Calculated properties

* Rh5AgIn4 (P4/mmm), (101) surface, 12.5 Å film: r2SCAN meta-GGA ⟨dNN⟩ 2.689 Å, slab thickness d between the centres of the outermost atoms 11.75 Å, smallest interatomic separation 2.589 Å